DFT results

Compound	Space group	Case	Functional	Result	lab value
Ag4PbP10	R3m	-	PET-MAD-S 1.6 (machine-learned potential)	V/N 21.4 Å³/atom	-
FeB-type TiSi	Pnma	+3% biaxial strain in the (100) plane	DFT (r2SCAN)	computed band-gap energy 0.00 eV	unstrained TiSi (Pnma): band gap 0 eV (metallic, no gap)
spinel nickel cobalt sulfide	-	-	optB88-vdW	average DOS within approximately ±0.4 eV of the Fermi level 0.525 states/eV per atom	-
ordered Ga0.5In0.5Sb	P3m1, No. 156	-	MS2	V/N 31.3 Å³/atom	-